DFT results

## ordered Zr₀.₅Ti₀.₅Si₂ (100) surface (Pmma), film 3.6 angstroms in thickness
HSE06 hybrid DFT results
work function Φ: 4.19 eV

## Ti₃MoGa₂ (010) surface (Cmmm), film 12.9 angstroms in thickness
DFT (PBEsol) results
work function Φ: 4.36 eV

## IrPdCuGa (110) surface (F4̄3m), film 4.2 angstroms in thickness
HSE06 hybrid DFT results
work function Φ: 4.97 eV

## SrCa₂In₂Ge (010) surface (Cmcm), film 17.5 angstroms in thickness
r2SCAN meta-GGA results
work function Φ: 2.74 eV

## RhAg₂F₈ (100) surface (C2/m), film 4.8 angstroms in thickness
AM05 results
work function Φ: 6.95 eV

## Ti₂VGe₂ (100) surface (P4/mbm), film 9.8 angstroms in thickness
DFT (PBEsol) results
work function Φ: 4.09 eV

## HfTiPd4Al2 (P-6m2), (11-20) surface, 10.6 Å film
vdW-DF3-opt1 results
work function Φ: 4.65 eV

## Ag₂PdSn (112̄0) surface (P6̄m2), film 7.5 angstroms in thickness
r²SCAN+SOC results
work function Φ: 4.43 eV